gallium in place of an niobium atom in amorphous Ni60Nb40, site-averaged by PBEsol on r2SCAN geometries (remark: the same calculation in r2SCAN missed its lab check; a learned potential made the glass; only 1 site gave a value; sites were chosen for an easy hop of the host's atom) → vacancy-assisted diffusion activation energy measured from the Nb self-diffusion value (difference of migration barriers, less the binding to the vacancy) -0.38 eV